Computed values

formula, method, separation work [J/m²], minimum distance across the interface d_min [angstrom], interface dipole (ID) [eV]
SrIn2P2(10-10) on AlGaAs2(100) [zincblende (110)], r²SCAN+rVV10, 0.420, 2.74, -0.570